Computed values

## Pd1 Pt3 Se8 (R-3, no. 148)
GFN1-xTB (tight binding) results
N(E) within ~0.4 eV of EF: 0.470 states/eV per atom

## Al3 Ga3 N4 Sb2 (P3m1, no. 156)
DFT (PBEsol) results
N(E) within ~0.4 eV of EF: 0.197 states/eV per atom

## Au1 Pb3 Pd12 (P4/mmm, no. 123)
r2SCAN+rVV10 results
N(E) within ~0.4 eV of EF: 0.699 states/eV per atom

## Hf1 Mo2 S8 Sn1 (P2/m, no. 10), external pressure of 4 GPa
r2SCAN+rVV10 results
N(E) within ~0.4 eV of EF: 0.282 states/eV per atom